r2SCAN predicts that Al1 Mn2 Ni9 (P4/mmm, No. 123) has a N_3d(EF) of Mn in states/(eV·Mn atom) of 0.26, a N_3d(EF) of Ni in states/(eV·Ni atom) of 0.49 and a N_3p(EF) of Al in states/(eV·Al atom) of 0.23.